- free pair of neutral yttrium and silver atoms, lowest electronic state found, the interaction energy over the bare nuclei's repulsion: scalar-relativistic r²SCAN (remark: not checked against measurements) screening function Φ(R = 1.3 Å) 0.00259, screening function Φ(R = 1.4 Å) 0.00182, screening function Φ(R = 1.5 Å) 0.00127, screening function Φ(R = 1.6 Å) 0.000878, screening function Φ(R = 1.8 Å) 0.000391, screening function Φ(R = 2 Å) 0.000123
- alpha-Al2O3 [R-3c, rhombohedral], Cu at an interstitial site (Cu_{i}), charge +1, atom: O with 4 Al at 1.88 to 2.05 Å and 1 Cu at 2.06 Å, 2.1 Å from the defect: PBEsol ΔSCF on r²SCAN geometries (remark: such values missed their lab check) E_B(O 1s) − E_B(O 1s, perfect crystal) 0.41 eV
- CHC overlayer on TiN(100) with both N and Ti exposed, 1.07 nm² cell: r²SCAN+rVV10//rev-vdW-DF2 (remark: not checked against measurements; the surface itself rearranges) average formation energy per adsorbate with respect to CH4 and H2 gases, 5.6 adsorbates/nm² 4.47 eV, average formation energy per adsorbate with respect to CH4 and H2 gases, 7.5 adsorbates/nm² 4.56 eV, average formation energy per adsorbate with respect to CH4 and H2 gases, 9.3 adsorbates/nm² 4.71 eV
- InGaZnO4 (amorphous, low density, 5.53 g/cm³), O atom (neighbours In at 2.03 Å (which has 5 O), In at 2.09 Å (6 O), In at 2.16 Å (4 O); 3.35 Å from the defect) at an O vacancy (charge 0; the missing O was bonded to 3 In and 1 Ga; nearest metals In at 1.7 Å, Ga at 1.8 Å, In at 2.4 Å, In at 2.6 Å and Zn at 3.3 Å): LAK on r²SCAN geometries (remark: such values missed their lab check; a learned potential made the glass; the sign means little, as η is near 1) ¹⁷O NMR quadrupolar coupling parameter C_Q 4.64 MHz, quadrupolar asymmetry parameter η_Q 1
- the gas-phase dissociation Ru(dmpd) → Ru + dmpd, dmpd: 2,4-dimethylpentadienyl: PBE0-D3(BJ)//ωB97X-D3(BJ) (remark: not checked against measurements; an atom's spin-orbit lowering may be too small) BDE at 0 K 2.88 eV
- free pair of neutral cobalt and rhodium atoms, lowest electronic state found, spin-unrestricted: scalar-relativistic Hartree-Fock (remark: unlike r2SCAN's) N_α − N_β at R = 1.5 Å 4, N_α − N_β at R = 1.8 Å 6, N_α − N_β at R = 2 Å 6
- Al2SiO5 in non-crystalline form, reaction Al-O + H2O → Al-OH + H-O of one molecule with one Al-O bond, at one 1.87 Å bond picked as typical, with the attacked Al bonded to 5 O, and the leaving O to 4 Al at angles of 84°, 123° and 138° to the bond: transition-state theory on r²SCAN+rVV10 (remark: not checked against measurements; a learned potential made the glass; other bonds change too; the search is unsure in glasses with a metal; the highest of 2 saddles; includes the molecule's move from another atom, where it may react more easily; no tunnelling or back reaction) log10 of the first-order rate constant in s⁻¹ at 400 °C for a molecule adjacent to the bond -2.7, log10 of the first-order rate constant in s⁻¹ at 900 °C for a molecule adjacent to the bond 4.3
- wurtzite GaN, Hg incorporated on the Ga sublattice (HgGa), net spin 2 μB at charge +1 and 1 μB at charge 0: DD-r²SCAN (remark: such values missed their lab check) emission bandwidth at 0 K for electron capture by a center of charge +1 0.34 eV
- C at the coherent Σ3 (112)[1-10] twin STGB of Mo (bcc), interstitial, 1.37 solute atoms per nm²: r²SCAN + Landauer transport (remark: this method missed its lab check on pure metals' clean boundaries; may not be converged) solute-induced increase in specific grain boundary resistance 0.046 fΩ m², resistance-area product 0.699 fΩ m², average reflection probability R 45.6 %, ballistic Landauer conductance per unit area 0.6525 ×10¹⁵ S/m²
- amorphous multicomponent oxide with In, Ga and Zn cations in a mole ratio of 1:1:4, O atom (bonded to 4 Zn; 2.58 Å from the defect) at an O vacancy holding one H (charge -1; as H on metal; the missing O was bonded to 1 Ga and 2 Zn; nearest metals Zn at 1.6 Å, Zn at 1.7 Å, Zn at 2.1 Å, Zn at 2.2 Å and Zn at 3.3 Å): HSE06 on r²SCAN geometries (remark: such values missed their lab check; a learned potential made the glass; it may ionize in a larger cell; metals trap two of the electrons, and in HSE06 such forms are almost never as stable as charge +1; includes a lasting rearrangement of the glass) ¹⁷O NMR quadrupolar coupling parameter C_Q -2.64 MHz
- quartz-type GeO2, vacancy-H pair (V_{O}–H_{i}), in its lowest form at each charge: DFT-HSE06 (remark: not checked against measurements) lowest principal elastic dipole moment at charge +1 and E_F = E_v (positive sign: defect expands the lattice) -7.3 eV, middle eigenvalue of the elastic dipole tensor, charge state +1, E_F at the valence band maximum (positive for lattice expansion) -2.3 eV, highest principal component of the elastic dipole tensor, P_max (charge state +1, Fermi level at the valence band maximum, positive for expansion of the host) 1.5 eV
- wurtzite AlN [P63mc], vacancy of Al, net spin 2 μB at charge -1 and 1 μB at charge -2: DFT-HSE06 (-/2-) defect level above the top of the valence band 2.40 eV, (-/2-) defect level below the bottom of the conduction band 3.20 eV
- OH-terminated a-WO3 (4.1 OH/nm²) as a model for tungsten native oxide, reaction [C5H13O2Si]* + Ru(tmm)(CO)3 → [C5H13O2Si]Ru(tmm)(CO)2* + CO (Ru(tmm)(CO)3 = tricarbonyl(trimethylenemethane)ruthenium) at a full inhibitor layer of trimethoxy(propyl)silane (bound by Si(nPr)(OMe)3 + H* → SiC5H13O2* + CH4O; 2.0 per nm²), less one molecule per cell,, 1.46 nm² cell, gas at 10 Pa: transition-state theory on HSE06-D3(BJ)//r²SCAN+rVV10 (remark: not checked against measurements; an unconfirmed saddle; one patch of a glass that a learned potential made; with estimated vibrations) log10 of the first-order rate constant for reaction of the adsorbed species, in s⁻¹, at 250 °C -6.3
- amorphous In-Ga-Zn oxide (In:Ga:Zn = 1:3:2), O atom (bonded to 2 In and 1 Ga; 2.83 Å from the defect) at interstitial H (charge -1; as a hydroxyl; nearest metals Zn at 2.4 Å, Zn at 2.5 Å, Zn at 2.8 Å, In at 2.9 Å and Ga at 2.9 Å): HSE06 on r²SCAN geometries (remark: such values missed their lab check; a learned potential made the glass; metals trap two of the electrons, and in HSE06 such forms are almost never as stable as charge +1) ¹⁷O NMR quadrupolar coupling parameter C_Q 4.72 MHz
- the gas-phase ligand exchange MoO2F2 + SiH3N(CH3)2 → MoO2(N(CH3)2)F + SiH3F: transition-state theory with Eckart tunneling on PW6B95-D3(BJ)//ωB97X-D3(BJ) (remark: not checked against measurements; overstated, as the saddle lies below the reactants) base-10 logarithm of the limiting high-pressure rate constant k_∞ in cm³ molecule⁻¹ s⁻¹ at 100 °C -12.5, base-10 logarithm of the limiting high-pressure rate constant k_∞ in cm³ molecule⁻¹ s⁻¹ at 200 °C -13.3, base-10 logarithm of the limiting high-pressure rate constant k_∞ in cm³ molecule⁻¹ s⁻¹ at 300 °C -13.7, base-10 logarithm of the limiting high-pressure rate constant k_∞ in cm³ molecule⁻¹ s⁻¹ at 400 °C -14.0
- amorphous indium gallium oxide with an atomic In:Ga ratio of 1:1, O atom (neighbours Ga at 1.82 Å (which has 4 O), Ga at 1.93 Å (5 O), In at 2.20 Å (5 O)), defect-free, quenched sample 2, 1 eV broadening, energy scale calibrated to ZnO's measured peak: LAK with a full core hole on r²SCAN geometries (remark: not checked against measurements; a learned potential made the glass) oxygen K-edge photoabsorption cross section at peak 1 of 4 1.02 Mb, cross section at the 2nd of 4 maxima in the O K-edge NEXAFS 1.02 Mb, O K-edge XANES intensity at the top of peak 3 of 4 (as a cross section) 0.64 Mb, peak absorption cross section σ_peak at the oxygen K edge (4th peak out of 4) 0.39 Mb
- wurtzite ZnO [P6_3mc, hexagonal], C incorporated on the O sublattice (CO), charge -1, Cs symmetry, local vibrational mode: the 3rd highest of 3: DFT-r2SCAN (remark: may lie within the host's longitudinal optical band) mode kinetic energy fraction on the defect C 0.68, fraction of the mode's kinetic energy on a Zn atom 1.95 Å from the defect's C atom 0.02, fraction of the mode's kinetic energy on a Zn atom 1.96 Å from the defect's C atom 0.02, inclination to the c axis of the motion of the carbon atom in the defect 79 degrees
- a free-standing (110) film of 6 cation layers cut from polar orthorhombic (Pca21) HfO2, polar axis c, bare: r²SCAN+rVV10 (remark: not checked against measurements; the k-mesh can miss a band edge) bulk-referenced electron affinity (average of the two surfaces) 1.24 eV
- C [Fd-3m], Ge on C's site, neutral: r²SCAN + T-matrix and Boltzmann transport (remark: this method missed its lab check; rough, as it's largely extrapolated to long waves) phonon heat conductivity for 1 × 10²¹ defects per cubic centimeter at 300 K 170 W/mK
- otherwise uncovered silicon (001) surface with 2×1 periodicity, reaction Ge2H5* → GeH2* + GeH3* (decomposition of an adsorbed fragment; the group's GeH3 moves to a surface Si atom that is two bonds from its site, and its Ge atom bonds to a surface Si atom that is three or more bonds from its site) at the two atoms of one dimer (Si-Ge2H5 and Si-H), 2.36 nm² cell: RPBE//r²SCAN+rVV10 (remark: r2SCAN+rVV10 missed its lab check on barriers; other bonds change too; the path was followed in a higher electronic state; the surface rearranged as it relaxed) activation energy from the start of the reaction path 1.30 eV, reverse barrier from an intermediate 0.48 eV
- scission of surface-bound Ru(PF2)(PF3) into surface-bound Ru(PF3) and PF2 on Ru(0001): harmonic transition-state theory on optB88-vdW//rev-vdW-DF2 (remark: the same calculation in rev-vdW-DF2 missed its lab check on barriers; a bond is so stretched that an adsorbate may be little more than its pieces; a ligand is bound by another atom than usual) log10 of the reverse rate coefficient in s⁻¹ per surface site at 300 °C, for unit coverages of the reacting species 5.7
- the gas-phase dissociative ionization e⁻ + Ni(MeCp)F → NiF⁺ + MeCp + 2 e⁻: ωB97M-V//ωB97X-D3(BJ) (remark: not checked against measurements) thermodynamic threshold (T = 0 K) 12.71 eV
- an adatom of W on free-standing monolayer WS2 (2H) under 2% biaxial tension: DFT-HSE06 (remark: the same atoms are lower as another defect; such values missed their lab check) (+/0) defect level above the top of the valence band 0.42 eV, donor ionization energy (+/0) 1.46 eV, ε(+1/0) − E_vac -5.61 eV
- the gas-phase reaction Si(OiPr)4 + H2O → Si(OH)(OiPr)3 + iPrOH: r²SCAN-D4//PBE0-D3(BJ) (remark: not checked against measurements; the barrier from the reactants' complex may be much higher) enthalpy of activation at 298 K (one step, relative to separated reactants) 79.6 kJ/mol
- Cl_Se point defect in suspended monolayer 2H-MoSe2: DFT-HSE06 (remark: such sites, shapes and spins missed their lab check) total spin moment, charge state +1 0.0 μ_B, Cl–Mo bond length to the nearest neighbor (q = +1) 2.45 Å, net Bader charge of Cl in the +1 charge state -0.55 e, total spin moment, charge state 0 1 μ_B, Cl–Mo bond length to the nearest neighbor (q = 0) 2.46 Å, net Bader charge of Cl in the 0 charge state -0.58 e
- InGaZnO4 (R3m) with Zr on 6.25% of the Zn sites (7.7×10²⁰ cm⁻³), crystal with Ga and Zn in separate layers, periodic array of neutral dopants, at the undoped r2SCAN lattice, no spin-orbit coupling: DFT-r2SCAN (remark: the same calculation in HSE06 missed its lab check) calculated electron-induced band gap change in the pristine host (jellium model, equal carrier density) 0.000 eV, optical band gap widening (undoped host, same electron concentration, jellium background) 1.447 eV, optical mass of the pristine host at the same free-electron density with compensating jellium 0.497 m₀, intraband plasma frequency of the pure host at equal electron doping with a homogeneous neutralizing background 2.06 eV
- aqueous-phase rupture of the Si–O linkage in Si(OH)2F-OSi(OH)3, a cluster mimicking SiO2, by HF2⁻ in the presence of NH4⁺, 3 further explicit waters, etchant at 1 mol/L, its parts already together, an alternative to the lowest path found, associative path: PBE0-D3(BJ)/SMD//B3LYP-D4 (remark: this method missed its lab check) maximum Gibbs energy rise from the reactants or any minimum to a later transition state at 25 °C 47.0 kJ/mol
- SrSn3 [R-3m, rhombohedral], r2SCAN structure: r²SCAN + Boltzmann transport with a constant mean free path (remark: this method missed its lab check) apparent carrier conc. n_Hall at 295 K (from magnitude of avg. R_H) 0.912 ×10²² cm⁻³, Hall mobility per nm of mean free path at 295 K 2.48 cm²/Vs
- CCO(ads) → CO(ads) + C(ads) on Ir(111): harmonic transition-state theory on rev-vdW-DF2 (remark: this method missed its lab check on barriers) log10(k_1/s⁻¹), forward step, T = 200 °C 7.7, log10(k_1/s⁻¹), forward step, T = 300 °C 8.6, log10(k_1/s⁻¹), forward step, T = 400 °C 9.2, log10 of the reverse rate coefficient in s⁻¹ per surface site at 300 °C, for unit coverages of the reacting species 1.9
- Ta(CH3C(CH2)CH3)I4(ad) → TaI4(ad) + CH3C(CH2)CH3(ad) on Al3Ta(110) (Al-terminated): harmonic transition-state theory on rev-vdW-DF2 (remark: this method missed its lab check on barriers; close to its periodic image, so may depend on the cell's size) log10(k_1/s⁻¹), forward step, T = 200 °C 10.5, log10(k_1/s⁻¹), forward step, T = 300 °C 10.9, log10(k_1/s⁻¹), forward step, T = 400 °C 11.2, log10 of the reverse rate coefficient in s⁻¹ per surface site at 300 °C, for unit coverages of the reacting species -0.6
- the gas-phase dissociative ionization e⁻ + TeOF2 → TeF2⁺ + O + 2 e⁻: r²SCAN-D4//ωB97X-D3(BJ) (remark: not checked against measurements) thermodynamic threshold (T = 0 K) 13.67 eV
- MoSi2, [1-11]-oriented step edge on the (110) face, C11b structure, unreconstructed, one layer high, from the vicinal (4 3 -1) surface with terraces 13.7 Å wide, second lowest-energy edge termination in PBEsol at midway chemical potentials, whose least coordinated atom is Si with 5 neighbours, with 1 more Si atom per period than the crystal and its terraces would have: DFT-PBEsol (remark: the same calculation in r2SCAN+rVV10 missed its lab check) step formation energy per period at chemical potentials midway between the elemental limits 759 meV, step energy per unit length at chemical potentials midway between the pure-element limits 168.1 meV/Å, E_step per period (Mo-rich, μ_Mo = μ of pure Mo) 1211 meV, E_step per period (Si-rich, μ_Si = μ of pure Si) 307 meV